First-principles data

H solute at the bcc W Σ13 (510)[001] STGB, interstitial solute, N/A = 3.91 nm⁻² / LAK + Landauer transport (remark: the same calculation in r2SCAN missed its lab check on pure metals' clean boundaries; may not be converged) / added area-specific resistance vs. the undoped boundary: -0.095 fΩ m² / resistance–area product (RA): 0.762 fΩ m² / mean probability of electron backscattering at the interface: 37.2 % / areal Landauer conductance: 0.4877 ×10¹⁵ S/m²
L12 Al3Sc Σ5 (310)[001] STGB containing Ta substituted for Sc, 1.89 solute atoms/nm² / r²SCAN + Landauer transport (remark: this method missed its lab check on pure metals' clean boundaries; may not be converged) / added area-specific resistance vs. the undoped boundary: 0.050 fΩ m² / resistance–area product (RA): 1.84 fΩ m² / mean probability of electron backscattering at the interface: 51.6 % / areal Landauer conductance: 0.2801 ×10¹⁵ S/m²
Co impurity in a Σ5(001) twist boundary of FCC Ir, on Ir sites, solute coverage 1.35 atoms/nm² / r²SCAN + Landauer transport (remark: this method missed its lab check on pure metals' clean boundaries; what a magnetic solute adds depends strongly on the functional; the functionals differ on the solute's moment; may not be converged) / added area-specific resistance vs. the undoped boundary: 0.040 fΩ m² / resistance–area product (RA): 0.644 fΩ m² / mean probability of electron backscattering at the interface: 56.6 % / areal Landauer conductance: 0.8795 ×10¹⁵ S/m²
Ru at the Σ13 (320)[001] symmetric tilt grain boundary in fcc Cu, substituting for Cu, 4.34 solute atoms per nm² / PBEsol + Landauer transport (remark: the same calculation in r2SCAN missed its lab check on pure metals' clean boundaries; what a magnetic solute adds depends strongly on the functional; the functionals differ on the solute's moment; may not be converged; its magnetic state is unsure) / added area-specific resistance vs. the undoped boundary: 0.468 fΩ m² / resistance–area product (RA): 0.584 fΩ m² / mean probability of electron backscattering at the interface: 40.6 % / areal Landauer conductance: 0.6950 ×10¹⁵ S/m²
Mn solute at the Σ9 (114)[1-10] STGB in fcc Rh, on Rh sites, solute coverage 3.26 atoms/nm² / LDA + Landauer transport (remark: the same calculation in r2SCAN missed its lab check on pure metals' clean boundaries; what a magnetic solute adds depends strongly on the functional; may not be converged) / added area-specific resistance vs. the undoped boundary: 0.129 fΩ m² / resistance–area product (RA): 0.547 fΩ m² / mean probability of electron backscattering at the interface: 56.3 % / areal Landauer conductance: 1.030 ×10¹⁵ S/m²